{"compound": "ZB gallium(III) arsenide", "system": "point defect Pt_Ga, charge +1, spin 1, about Cs symmetry, nucleus: As with 4 Ga at 2.45 to 2.46 Å, 6.2 Å from the atom with the most spin, mean of 2 alike, the lower in isotropic coupling's size of 2 such", "method": "r2SCAN on HSE06 geometries", "remark": "the ground state is unsure; sensitive to the k-mesh; the isotropic part lacks core polarization; in a test radical the isotropic part was over 25% off the all-electron value", "isotropic ⁷⁵As hyperfine coupling a [MHz]": 14.9, "axial ⁷⁵As hyperfine coupling b (A∥ = a + 2b) [MHz]": 7.60}